First-principles data

Task: estimate the r2SCAN meta-GGA result for Nb5S2 in P-1.
Answer: lattice parameter a 5.571 Å, b 5.973 Å and lattice parameter c 7.476 Å

Q: What does DFT (PBEsol) give for the (110) facet of Mn₄TaHf₃ in P4/mmm, No. 123 (film 6.6 angstroms in thickness)?
A: The surface formation energy is 2.53 J/m².

Q: What does rev-vdW-DF2 give for BiCuSeTe in R3̄m, No. 166?
A: The E_form is -0.16 eV/atom.

As measured, AlP (F-43m) has a bulk modulus of 95 GPa.
Q: What does AFQMC give for cubic aluminium phosphide?
A: The bulk modulus is 93 GPa.

Task: estimate the MACE-MPA-0 (machine-learned potential) result for Mg₂Ca₆O in Fm3̄m, No. 225.
Answer: shear modulus (VRH average) 12.70 GPa, modulus of elasticity (Hill average) 33.05 GPa, elastic modulus C11 34.56 GPa, elastic modulus C12 24.27 GPa, elastic modulus C44 22.87 GPa and Poisson's ratio from the Hill-averaged bulk and shear moduli 0.301

Q: What does TM give for a freestanding sheet of HRhS₂ in Pmn2₁, No. 31 (layer count 2) (remark: doubtful)?
A: The hole effective mass m_h* harmonically averaged over directions is 1.282 m_e.

Task: estimate the HSE06 hybrid DFT result for the (11-20) surface of TiNb3C3 in R3m (7.7 Å film) (remark: doubtful: the k-mesh, or the interpolation on it, may be too coarse).
Answer: DOS near E_F (about ±0.2 eV) 0.419 states/eV per atom

Task: estimate the PET-OMat-S (machine-learned potential) result for the (101) facet of Zr₅Te₄ in I4/m, No. 87 (film 7.2 angstroms in thickness).
Answer: surface formation energy 1.07 J/m²

Task: estimate the r2SCAN meta-GGA result for TiVC in I41md.
Answer: lattice parameter a 6.116 Å, lattice parameter c 7.673 Å, ρ_calc 5.130 g/cm^3, ⟨d_NN⟩ 2.015 Å and shortest nearest-neighbor distance 1.979 Å

Task: estimate the TASK result for Ga substituting for Cd in Cs2CdI4 in P21/m (1 in 4).
Answer: net μ_spin per cell 1.004 μ_B and highest spin magnetic moment among all atomic sites 0.374 μ_B

Task: estimate the HSE06 hybrid DFT result for a neutral Va_C center in NiPtY₂C in P4/mmm, No. 123 (30-atom simulation cell, with respect to the elemental phases) (remark: doubtful: it includes the strain energy of another functional's geometry).
Answer: E_form 0.48 eV

Task: estimate the PET-OMat-S (machine-learned potential) result for a Ba_Sr center in SnRh₃Sr₂ in R3̄m, No. 166 (1/8 substitution).
Answer: substitution energy E_sub 0.43 eV

Q: What does r2SCAN meta-GGA give for the (101) facet of AlFe₂Ti₃ in P4/mmm, No. 123 (film 8.3 angstroms in thickness)?
A: The ⟨d_NN⟩ is 2.484 Å, the geometric slab thickness excluding atomic radii is 6.994 Å and the shortest nearest-neighbor distance is 2.283 Å.

Task: estimate the PET-OMat-S (machine-learned potential) result for NbVO₄ in C2/m, No. 12.
Answer: bulk modulus 155 GPa

Task: estimate the DFT (PBEsol) result for a Sn_Ni center in NiTi₃S₆ in P3̄1c, No. 163 (1/4 substitution).
Answer: DOS near E_F (about ±0.4 eV) 0.424 states/eV per atom

Task: estimate the PBEsol+SOC result for the (311) facet of Rh₃Cr in Pm3̄m, No. 221 (film 4.5 angstroms in thickness).
Answer: surface formation energy 2.78 J/m²

Q: What does r2SCAN meta-GGA give for the (112̄0) facet of TiHf₃As₄ in P3m1, No. 156 (film 3.7 angstroms in thickness) (remark: doubtful)?
A: The DOS near E_F (about ±0.2 eV) is 0.535 states/eV per atom.

Q: What does PBEsol+DMFT give for Ni₃CoFe₂ in Cmmm, No. 65?
A: The largest persistent d-electron local moment in the paramagnet is 2.364 μ_B and the max. instantaneous d moment is 2.653 μ_B.

Q: What does DFT-LDA give for Si₆C₅Ge in Pm, No. 6?
A: The DOS near E_F (about ±0.4 eV) is 0.086 states/eV per atom.

Task: estimate the HSE06 hybrid DFT result for MgIrRhAl in F-43m (remark: doubtful).
Answer: DOS near E_F (about ±0.4 eV) 0.195 states/eV per atom

Task: estimate the DFT (PBEsol) result for Ag₄RuY₅ in P4/mmm, No. 123.
Answer: lowest optical phonon frequency at Γ (imaginary shown as negative) 39.70 cm^-1

Q: What does DFT-LDA give for a neutral Va_Se center (next to 1 Pt and 2 Sn) in a sheet of PtSn₂S₄Se₂ (simulation box of 27 atoms) (remark: doubtful)?
A: The valence band maximum below the vacuum level is 5.90 eV.

Q: What does HISS give for the (001) facet of HgP₂ in P4₃2₁2, No. 96 (film 14.7 angstroms in thickness)?
A: The electron affinity is 3.12 eV.

Q: What does r2SCAN meta-GGA give for a neutral Va_Zn center (12-fold site) in AlZn₂Au₂ in P2/c, No. 13 (30-atom simulation cell, with respect to the elemental phases) (remark: doubtful)?
A: The E_form is 0.82 eV.